{"compound": "Cu3AsSe4", "space_group": "I-42m", "method": "r2SCAN", "remark": "without scattering by electrons", "r2SCAN phonon thermal conductivity in the a direction at 300 K from Boltzmann transport theory [W/m·K]": 4.50, "r2SCAN lattice thermal conductivity κ_L in the b direction at 300 K from the phonon Boltzmann equation [W/m·K]": 4.50, "κ_L,c(300 K) from DFT (r2SCAN) + phonon BTE [W/m·K]": 3.64, "isotropic average of the lattice thermal conductivity tensor at 300 K without isotopic disorder (phonon Boltzmann equation, r2SCAN meta-GGA) [W/m·K]": 4.24, "highest principal lattice thermal conductivity (LTC) at 300 K from an r2SCAN phonon BTE calculation [W/m·K]": 4.50, "observed": "thermal conductivity 1.9 W/(m K) (300 K)"}